{"formula": "am-HfO2 with a surface OH concentration of 6.7 per nm²", "case": "Cl atom (bonded to Si, and to Hf of the surface; one of 2 alike) of intact adsorbed SiMe2Cl2, adsorbed at a surface density of 0.84 × 10¹⁴ per cm²", "xc": "HSE06 ΔSCF on r2SCAN+rVV10 geometries", "remark": "its lab check passed, but had no case like this; one small patch, and a learned potential made the glass; at best metastable, as a reacted form is lower; a bond of the surface opens", "Cl 2p3/2 BE (vs. E_vac of the adsorbate-free surface, one-point calibration to experiment) [eV]": 202.91}